## tremolite (Ca₂Mg₅Si₈O₂₂(OH)₂)
r2SCAN+D3 results
remark: of the electrons alone, at long wavelengths
refractive index: 1.62
birefringence: 0.0302
measured: refractive index = 1.61 (tremolite, at 589 nm, mean index), size of the birefringence = 0.0265 (tremolite, single crystal)